First-principles data

## Ca₂AlNbO₆ in P2₁/c
r2SCAN+rVV10 results
formation energy from the elements: -3.35 eV per atom